Computed values

wurtzite-structure AlN containing 37.5 at.% magnesium and 12.5 at.% molybdenum relative to total cations, zero stress, one Al₂₄Mg₁₈Mo₆N₄₈ special quasirandom structure (SQS) by HSE06 hybrid DFT (remark: the same calculation in r2SCAN+rVV10 missed its lab check; an electronic state is unsure) → high-frequency relative permittivity ε∞ perpendicular to c 5.31, electronic dielectric constant along [0001] 5.73